Relaxed structures from a DFT study of HI adsorbed on Rh(111) precovered with 6.0 Cl per nm²

They can include metastable forms and reference structures, such as a clean host or a free molecule. Learned potentials proposed many of the starting structures, and made any amorphous part.

A slab (Cl6HIRh64), relaxed in rev-vdW-DF2 with the first 32 atoms held:
72
Lattice="10.7803 0 0 -5.3901 9.336 0 0 0 22.5" pbc="T T F"
Rh 0 1.556 6
Rh 2.695 1.556 6
Rh 5.39 1.556 6
Rh 8.085 1.556 6
Rh -1.347 3.89 6
Rh 1.347 3.89 6
Rh 4.043 3.89 6
Rh 6.738 3.89 6
Rh -2.695 6.224 6
Rh 0 6.224 6
Rh 2.695 6.224 6
Rh 5.39 6.224 6
Rh -4.043 8.558 6
Rh -1.348 8.558 6
Rh 1.348 8.558 6
Rh 4.043 8.558 6
Rh 1.347 0.778 8.2
Rh 4.043 0.778 8.2
Rh 6.738 0.778 8.2
Rh 9.433 0.778 8.2
Rh 0 3.112 8.2
Rh 2.695 3.112 8.2
Rh 5.39 3.112 8.2
Rh 8.085 3.112 8.2
Rh -1.347 5.446 8.2
Rh 1.347 5.446 8.2
Rh 4.043 5.446 8.2
Rh 6.738 5.446 8.2
Rh -2.695 7.78 8.2
Rh 0 7.78 8.2
Rh 2.695 7.78 8.2
Rh 5.39 7.78 8.2
Rh 2.709 0 10.369
Rh 8.073 0.017 10.371
Rh -1.337 2.331 10.369
Rh 1.349 2.343 10.362
Rh 4.034 2.326 10.402
Rh 6.731 2.347 10.399
Rh -2.693 4.663 10.363
Rh -0.003 4.673 10.421
Rh 2.686 4.684 10.372
Rh 5.38 4.654 10.369
Rh -4.046 7.015 10.37
Rh -1.363 6.992 10.372
Rh 1.338 7.004 10.359
Rh 4.048 6.997 10.366
Rh 0.009 9.332 10.396
Rh 5.377 9.334 10.367
Rh 2.712 1.54 12.525
Rh -0.003 1.554 12.52
Rh 6.704 3.882 12.524
Rh -2.7 6.227 12.525
Rh 2.692 6.229 12.52
Rh 5.377 6.234 12.524
Rh -4.053 8.543 12.526
Rh 1.351 8.591 12.521
Rh 4.054 8.565 12.527
Rh 5.384 1.561 12.614
Rh 8.097 1.576 12.561
Rh -1.32 3.869 12.563
Rh 1.347 3.928 12.568
Rh 4.017 3.901 12.564
Rh -0.038 6.216 12.574
Rh -1.348 8.539 12.556
Cl 1.361 0.682 14.421
Cl 6.607 5.455 14.439
Cl 2.758 7.865 14.421
Cl 8.874 2.683 14.568
Cl 2.684 4.043 14.563
Cl -0.81 7.339 14.579
I 5.345 1.399 15.271
H 5.816 2.938 15.636

A slab (Cl6HIRh64), relaxed in rev-vdW-DF2 with the first 32 atoms held:
72
Lattice="10.7803 0 0 -5.3901 9.336 0 0 0 22.5" pbc="T T F"
Rh 0 1.556 6
Rh 2.695 1.556 6
Rh 5.39 1.556 6
Rh 8.085 1.556 6
Rh -1.347 3.89 6
Rh 1.347 3.89 6
Rh 4.043 3.89 6
Rh 6.738 3.89 6
Rh -2.695 6.224 6
Rh 0 6.224 6
Rh 2.695 6.224 6
Rh 5.39 6.224 6
Rh -4.043 8.558 6
Rh -1.348 8.558 6
Rh 1.348 8.558 6
Rh 4.043 8.558 6
Rh 1.347 0.778 8.2
Rh 4.043 0.778 8.2
Rh 6.738 0.778 8.2
Rh 9.433 0.778 8.2
Rh 0 3.112 8.2
Rh 2.695 3.112 8.2
Rh 5.39 3.112 8.2
Rh 8.085 3.112 8.2
Rh -1.347 5.446 8.2
Rh 1.347 5.446 8.2
Rh 4.043 5.446 8.2
Rh 6.738 5.446 8.2
Rh -2.695 7.78 8.2
Rh 0 7.78 8.2
Rh 2.695 7.78 8.2
Rh 5.39 7.78 8.2
Rh 5.387 0.021 10.375
Rh 10.774 0.008 10.365
Rh -1.336 2.339 10.417
Rh 1.342 2.345 10.374
Rh 4.03 2.325 10.367
Rh 6.749 2.326 10.373
Rh -0.006 4.67 10.358
Rh 2.704 4.662 10.363
Rh 5.39 4.678 10.366
Rh 8.07 4.655 10.371
Rh -4.032 7.003 10.372
Rh -1.339 6.999 10.384
Rh 1.34 7.007 10.358
Rh 4.028 7.002 10.373
Rh -2.699 9.322 10.402
Rh 2.698 9.322 10.417
Rh 5.376 1.556 12.525
Rh 1.353 3.891 12.52
Rh 4.032 3.901 12.516
Rh 6.734 3.896 12.526
Rh -0.001 6.229 12.505
Rh 2.703 6.231 12.53
Rh 5.381 6.208 12.522
Rh -4.014 8.534 12.534
Rh 8.111 1.536 12.604
Rh 0.012 1.589 12.574
Rh 2.679 1.562 12.556
Rh -1.38 3.892 12.568
Rh -2.699 6.217 12.554
Rh -1.352 8.576 12.569
Rh 1.331 8.582 12.566
Rh 4.015 8.551 12.55
Cl 5.276 3.175 14.425
Cl 1.519 5.393 14.432
Cl 5.361 7.666 14.418
Cl 1.4 1.557 14.571
Cl -2.029 5.121 14.555
Cl -0.046 8.542 14.596
I 8.365 1.405 15.262
H 6.963 0.554 15.546

A slab (Cl6HIRh64), relaxed in rev-vdW-DF2 with the first 32 atoms held:
72
Lattice="10.7803 0 0 -5.3901 9.336 0 0 0 22.5" pbc="T T F"
Rh 0 1.556 6
Rh 2.695 1.556 6
Rh 5.39 1.556 6
Rh 8.085 1.556 6
Rh -1.347 3.89 6
Rh 1.347 3.89 6
Rh 4.043 3.89 6
Rh 6.738 3.89 6
Rh -2.695 6.224 6
Rh 0 6.224 6
Rh 2.695 6.224 6
Rh 5.39 6.224 6
Rh -4.043 8.558 6
Rh -1.348 8.558 6
Rh 1.348 8.558 6
Rh 4.043 8.558 6
Rh 1.347 0.778 8.2
Rh 4.043 0.778 8.2
Rh 6.738 0.778 8.2
Rh 9.433 0.778 8.2
Rh 0 3.112 8.2
Rh 2.695 3.112 8.2
Rh 5.39 3.112 8.2
Rh 8.085 3.112 8.2
Rh -1.347 5.446 8.2
Rh 1.347 5.446 8.2
Rh 4.043 5.446 8.2
Rh 6.738 5.446 8.2
Rh -2.695 7.78 8.2
Rh 0 7.78 8.2
Rh 2.695 7.78 8.2
Rh 5.39 7.78 8.2
Rh 2.687 0.013 10.401
Rh 8.087 0.006 10.36
Rh 1.337 2.321 10.369
Rh 4.044 2.328 10.364
Rh 6.737 2.334 10.419
Rh -1.357 2.352 10.373
Rh 0.006 4.665 10.365
Rh 2.692 4.68 10.37
Rh 5.375 4.658 10.371
Rh 8.073 4.671 10.359
Rh -4.034 7.003 10.401
Rh -1.36 7.018 10.373
Rh 1.335 7 10.369
Rh 4.057 7.002 10.368
Rh 0.01 9.332 10.369
Rh 5.38 9.332 10.399
Rh 2.659 1.548 12.527
Rh -1.351 3.898 12.516
Rh 1.334 3.904 12.524
Rh 4.038 3.893 12.527
Rh 0.012 6.232 12.528
Rh 2.688 6.211 12.526
Rh -2.694 6.256 12.528
Rh 4.062 8.541 12.521
Rh 1.348 8.557 12.521
Rh 5.418 1.535 12.563
Rh -0.029 1.573 12.559
Rh 8.087 1.591 12.568
Rh 6.703 3.878 12.569
Rh 5.394 6.204 12.556
Rh -4.046 8.562 12.614
Rh -1.334 8.579 12.561
Cl 2.569 3.127 14.422
Cl -1.295 5.531 14.424
Cl 2.733 7.687 14.423
Cl 4.858 0.33 14.562
Cl 9.434 1.726 14.613
Cl 5.912 4.947 14.556
I -4.071 8.575 15.276
H -0.003 0.267 15.412
